r2SCAN meta-GGA predicts that Co2NbSn in Fm-3m has a largest atomic moment of 1.45 μB, a magnetisation of 0.60 T, a size of the spin polarisation at Fermi level of 93 % and a lead of parallel spins over the best other order of 85 meV per magnetic atom. Experiment gives it a saturation moment per atom of 0.13 μB (L2_1). r2SCAN meta-GGA predicts that the (310) surface of Gd3In2Ni6 in Im-3m, cubic has a work function of 3.63 eV.